First-principles data

Crystal & Space group & Functional & Average nearest-neighbor distance around Ag (CN = 10) [Å] \\
\hline
KAgAlF$_5$ & Pmmm & GGA-PBEsol & 2.686 \\